Simulation summary

Task: estimate the rVV10 result for a sheet of ThNI (P4/nmm) (1 layer).
Answer: electron affinity 3.4 eV

Task: estimate the PBE0 result for the neutral Al_{P} defect (site 3 of 4) in Al1 In5 P6 (Pmm2) (simulation box of 24 atoms) (remark: doubtful: the moment doesn't fit the electron count, so bands are partly filled on this k-mesh).
Answer: calculated energy of the lowest unoccupied state relative to the highest occupied state 0.000 eV, total magnetization of the cell 1.5 μ_B and largest on-site spin moment 0.150 μ_B